| formula | space group | system | theory | remark | isotropic hyperfine interaction with the ²⁹Si nucleus [MHz] | axial component b of the ²⁹Si hyperfine tensor (A∥ = a + 2b) [MHz] |
|---|---|---|---|---|---|---|
| 4H-silicon carbide | No. 186 | defect pair of substitutional F on the C site and substitutional Al on the Si site, 4H polytype, charge +1, spin 1/2, on the hexagonal site of Si and the quasi-cubic site of C, about Cs symmetry, nucleus: Si with 4 C at 1.87 to 1.89 Å, 3.08 Å from the atom with the most spin | r2SCAN on HSE06 geometries | this charge is never the stable one; the isotropic part lacks core polarization | -26.9 | -0.76 |